First-principles data

HSE06 gives Sr₆In₂O [Fm3̄m] (remark: without LO-TO splitting) a highest Γ-point phonon frequency of 253 cm^-1.
PBEsol predicts that WTi2Si2C5 [R3m] (at 5 GPa) has a volume per atom of 11.5 A^3/atom.
rMS-RPBEl predicts that Au₃Cu [Pmmn] has a mean density of states in a window of roughly ±0.2 eV centred on EF of 0.290 states/eV per atom and a relative energy vs. the Pm3̄m polymorph of 15.43 meV atom⁻¹.
PET-OMat-S (machine-learned potential) gives TaGeAs [P4/nmm] a volume per atom of 17.3 A^3/atom.
PBEsol gives HfZrMo₄O₁₆ [C2] (ε_biax = +1% in the (001) plane) an electron effective mass of 1.64 m₀.
SevenNet-l3i5 (machine-learned potential) predicts that HfCr2TiN2 [Pm] has a wavenumber of the lowest-lying optical phonon at the Brillouin zone centre (negative if imaginary) of 91.98 cm^-1.
PBEsol predicts that beta-SnS [Cmcm] (+2% biaxial strain in the (010) plane) has an energy difference ΔE with respect to the unstrained lattice of 7.505 meV atom⁻¹ and a mean in-plane normal stress in the tension-positive convention of 2.569 GPa.
r²SCAN gives 6H hexagonal perovskite Ba₃SrTa₂O₉ ((0001) biaxial strain, ε∥ = +2.4%, ε⊥ = 0) (remark: doubtful) a harmonic average of the effective mass of holes over crystal directions of 6.989 m₀.
PET-MAD-S 1.6 (machine-learned potential) predicts that ordered GeSe₀.₂₅Te₀.₇₅ [Pm] has a wavenumber of the lowest-lying optical phonon at the Brillouin zone centre (negative if imaginary) of 59.18 cm^-1.
PBEsol gives Mg₂Co₂Pb [P4/mbm] (remark: without LO-TO splitting) a highest Γ-point phonon frequency of 268 cm^-1.
r²SCAN gives ReWS₂Se₂ [Pm] (remark: doubtful: it includes the strain energy of another functional's geometry) an E_f of -0.58 eV per atom.
PBEsol gives Mg₄La₂NdPd₄ [Immm] (with the lattice vectors of Mg₄La₂NdAg₄) a net magnetic moment μ of 0.34 Bohr magnetons per atom.